Calculated properties

With HISS, we obtain for the (010) face of monoclinic ordered Mg0.5Hg0.5S in Cm, No. 8 (7.6 Å film) an electron affinity of 3.9 eV.
With SCAN+rVV10, we obtain for PdFePt5 in Cm a net spin moment of 0.7 μB/atom.
With rVV10, we obtain for cubic InLiPdZr in F-43m, No. 216 a theoretical largest Eg near the Fermi energy of 0.588 eV and a theoretical HOMO-LUMO gap of 0.588 eV.
Calculations on tetragonal Ag3Ba2PdSb4 in P-4m2, No. 115 with r2SCAN+SOC yield a density of electronic states g(E) within roughly 0.4 eV on either side of the Fermi level of 0.409 states/eV per atom.
With LDA, we obtain for the (11-20) face of hexagonal AuGaZr in P-6m2, No. 187 (8.7 Å film) a density of electronic states g(E) within roughly 0.2 eV on either side of the Fermi level of 0.871 states/eV per atom.
Calculations on Cd replacing In (Cd_In) in hexagonal In3Ru2Sc3 in P-62m, No. 189 (1 in 9) with HSE06 yield a substitutional energy of 0.4 eV.
With r2SCAN+rVV10, we obtain for an isolated sheet of monoclinic MnS4Sn in P2/m, No. 10 (3 layers) a workfunction of 6.2 eV.
With r2SCAN+D3(BJ), we obtain for the (010) face of monoclinic AuLaS2 in C2/m, No. 12 (6.9 Å film) an electron affinity of 3.3 eV.
Calculations on the (110) face of tetragonal Al2SeSi in I-42d, No. 122 (10.1 Å film) with HSE03 (remark: doubtful: it includes the strain energy of another functional's geometry) yield a surface energy per unit area of 0.7 J/m².
With PBEsol, we obtain for Pd replacing Cu (Pd_Cu) (site 1 of 4) in orthorhombic Ag3Cu4Pt in Pmm2, No. 25 (25% Pd) a density of electronic states g(E) within roughly 0.4 eV on either side of the Fermi level of 0.392 states/eV per atom.
With PBEsol, we obtain for a neutral Te-on-Cr antisite (next to 2 Se and 4 Te) in Cr5Te6Se2 in C2/m (26-atom cell, from the pure elements) an E_form of 1.7 eV.
With HSE06, we obtain for orthorhombic Ag3BaIn3Sr2Y3 in Imm2, No. 44 (remark: doubtful: it includes the strain energy of another functional's geometry) a formation energy of -0.3 eV per atom.